First-principles data

At the DFT (LDA) level, Ba4AgAu2Bi (R-3m) shows a density of states within about 0.2 eV of the Fermi energy of 0.603 states/eV per atom.

According to DFT-r2SCAN, Mg2ScAl (I4/mmm) (on the lattice of Mg2ScZn) has an average distance from each atom to its closest neighbor of 2.943 Å and a mean Al-site bond distance (CN = 8) of 2.893 Å.